Calculated properties

Within DFT-PBEsol, ZrTa$_{2}$ [I4/mmm, no. 139] is found to have a net moment of 0.0 μB/atom.